With HSE06, we obtain for silicon at the phosphorus position (Si$_\text{P}$) (site 1 of 2) in monoclinic Al$_2$Ga$_3$P$_2$As$_3$ (Cm) (1 out of 6) a theoretical largest E$_g$ near the Fermi energy of 1.859 eV and a theoretical energy separation between the highest filled and lowest empty states of 0.000 eV. Calculations on monoclinic Hg$_2$PdTl$_2$Cl$_8$ (C2/m) with TASK yield a theoretical largest E$_g$ near the Fermi energy of 2.152 eV and a theoretical energy separation between the highest filled and lowest empty states of 2.152 eV. With HSE06+D3(BJ), we obtain for orthorhombic ReVW$_2$S$_8$ (Pmm2) a theoretical largest E$_g$ near the Fermi energy of 0.939 eV and a theoretical energy separation between the highest filled and lowest empty states of 0.939 eV. Calculations on Cu2Al2STe3 (C2) with r²SCAN yield a theoretical largest E$_g$ near the Fermi energy of 1.437 eV and a theoretical energy separation between the highest filled and lowest empty states of 1.437 eV.